First-principles data

According to rev-vdW-DF2, Ru(0001) slab carrying adsorbed Ru(cyclo[CCHCHCHCH]) has a shortest bond from adsorbate Ru to surface Ru of 2.39 Å, a shortest bond from adsorbate C to surface Ru of 2.09 Å, a Ru-C bond length within the adsorbate of 2.05 Å and a longest C-C bond length within the adsorbate of 1.48 Å.
According to r²SCAN, B trapped at a vacancy of Si in TiSi (Pnma) (B next to 2 Si and 7 Ti, including the vacancy's formation, B taken from B2H6 with release of H2, removed Si referred to the pure element) (remark: not checked against measurements) has a solution energy (without zero-point energy) of 0.65 eV and a solution energy (with zero-point energy) of 0.29 eV.
According to B3LYP-D4/C-PCM, the second transition state in the aqueous cleavage of the Si-Si bond of Si(OH)3-SiH3 (a cluster model of silicon) by acid hydrolysis with H3O⁺ (3 further explicit waters, etchant at 1 mol/L, associative path; at this point: Si-Si breaks and 3 H transfers) has a Si-Si distance (bond to the leaving group) of 3.244 Å and a magnitude of the imaginary frequency of 123 cm-1.
According to r²SCAN, MoSi2 (C11b), (114)[1-10] symmetric tilt GB, Al on Mo site (area per solute atom of 0.81 nm²) (remark: not checked against measurements) has a segregation energy from a substitutional site in bulk MoSi2 (negative if bound) (most stable site) of -1.80 eV.
At the LAK on r2SCAN geometries level, GaAs (F-43m) with Mg replacing 3.12% of the Ga atoms (6.9×10²⁰ cm⁻³) (non-SOC calculation, ordered array of neutral impurities, host at its undoped r2SCAN lattice constants) (remark: not checked against measurements) shows a Fermi level below the valence band edge (undoped host with as many holes in jellium) of 0.221 eV.
At the rev-vdW-DF2//r2SCAN+rVV10 level, the etch step *NbBr3 + *Br → NbBr4(g) (the Nb is an adatom, and takes Br from the terrace) on (110) surface of niobium carrying 3.3 Br per nm² on the terrace (lateral cell area of 1.23 nm²) (remark: not checked against measurements; other bonds change too) shows a reaction energy (to the adsorbed products, before desorption) of 0.32 eV.
According to LAK on r2SCAN geometries, an O atom (bonded to 4 In at 2.15 to 2.28 Å) in InGaZnO4 (amorphous, low density, 5.53 g/cm³) (quenched, defect-free, sample ID 8) (remark: such values missed their lab check; a learned potential made the glass) has a quadrupole coupling C_Q of ¹⁷O of 3.07 MHz.
At the r²SCAN level, Cu self-diffusion along the Σ13 (320)[001] symmetric tilt grain boundary in fcc Cu (remark: this method missed its lab check; may depend on the cell's width) shows a migration barrier of the Cu vacancy (along [2-30]) of 0.58 eV and a migration barrier of the Cu self-interstitial (along [2-30]) of 1.25 eV.
At the PBE0-D3(BJ)/SMD//B3LYP-D4 level, water-induced Si–F bond scission in the Si(SiH3)3–F cluster model of post-halogen-etch Si in aqueous media (associative route in pure H₂O, 6 explicit waters in addition to the reactants) (remark: this method missed its lab check; the change with temperature is unreliable) shows a log10 of the Eyring rate per bond in s⁻¹ (80 °C, in pure water) of 2.9 and a log10 of the Eyring rate per bond in s⁻¹ (160 °C, in pure water) of 3.0.
At the r2SCAN+rVV10 level, ZrO2 in the tetragonal P42/nmc structure with Y replacing 6.25% of the cations, charge-balanced by vacancies on 1.56% of the O sites (polar-phase (001) in-plane lattice, ε∥ = -1%, this phase in its lowest-energy epitaxial orientation, single quasirandom Zr30Y2O63 supercell) (remark: not checked against measurements) shows a mean optical permittivity of 5.02.
At the HSE06 ΔSCF on r2SCAN+rVV10 geometries level, a Ru atom (bonded to H and 9 C, and to Si of the surface) of intact adsorbed RuCp2 on bare β-Si3N4(0001) (coverage 0.67 per nm²) (remark: its lab check passed, but had no case like this; the surface is metastable, as it has a lower form; partly dissociated, with a bond stretched by over 18%; its calibration, in a metal, may not carry over; less sure, as electrons probably drifted into a level that the hole pulls down; less sure for a transition metal in a compound) shows a core-level Ru 3d5/2 binding energy (from the vacuum level of the adsorbate-free surface, calibrated to one measured line) of 287.52 eV.
According to PBEsol on r2SCAN geometries, an added Cd atom in a-Al2O3 (Fermi energy at midgap) (remark: not checked against measurements; a learned potential made the glass) has a most stable charge state of 2 e.